Compound, Symmetry, Functional, Incompressibility [GPa]
Ta2Ti4CN2, C2, PBEsol, 234
SrPbCu2As2, No. 164, PBEsol, 69